Computed values

crystal & symmetry & theory & remark & hole eff. mass (directional harmonic avg.) [m₀] \\
\hline
Hf3ZrSe8 & C2/m & r2SCAN+D3(BJ) & - & 0.539 \\
GeHf$_5$N$_8$ & No. 6 & DFT (PBEsol) & doubtful & 1.688 \\